DFT results

Task: estimate the rev-vdW-DF2 result for AlF(ads) on Ir(211) (cell cross-section 1.09 nm^2) (remark: not checked against measurements).
Answer: mean adsorption energy per adsorbate (negative if bound) (16.4 per nm²) -3.30 eV

Q: What does rev-vdW-DF2 give for AlF(ads) on Mo(321) (cell cross-section 1.11 nm^2) (remark: not checked against measurements)?
A: The mean adsorption energy per adsorbate (negative if bound) (0.9 per nm²) is -3.05 eV, the mean adsorption energy per adsorbate (negative if bound) (5.4 per nm²) is -3.22 eV, the mean adsorption energy per adsorbate (negative if bound) (10.8 per nm²) is -3.10 eV, the mean adsorption energy per adsorbate (negative if bound) (12.6 per nm²) is -2.99 eV, the mean adsorption energy per adsorbate (negative if bound) (14.4 per nm²) is -2.90 eV and the mean adsorption energy per adsorbate (negative if bound) (16.2 per nm²) is -2.84 eV.